Calculated properties

MGGAC run on Au3In2Sb (010) (Cmcm), t_film = 11.1 Å (remark: doubtful) finished: mean density of states in a window of roughly ±0.2 eV centred on EF = 0.443 states/eV per atom